## Ge-O hydrolysis step in acidic wet etching of SiGe (modeled by the GeH2(SiH3)-OH cluster) with aqueous H3O⁺, 3 added explicit waters, c(etchant) = 1 mol/L, along the associative path
LC-ωPBE-D3(BJ)/SMD//B3LYP-D4 results
remark: this method missed its lab check; the change with temperature is unreliable
lg(k/s⁻¹) per bond from Eyring theory at 80 °C and c(etchant) = 1 mol/L: 6.5
lg(k/s⁻¹) per bond from Eyring theory at 160 °C and c(etchant) = 1 mol/L: 6.0